Computed values

Crystal, System, Theory, Remark, Segregation energy from a substitutional site in bulk Cu (negative if bound) [eV]
Bi at the fcc Cu Σ7 (321)[-111] symmetric tilt GB, "solute on the Cu site 1.8 Å away from the interface plane, boundary area of 0.96 nm² per solute atom", r²SCAN, this method missed its lab check, -0.74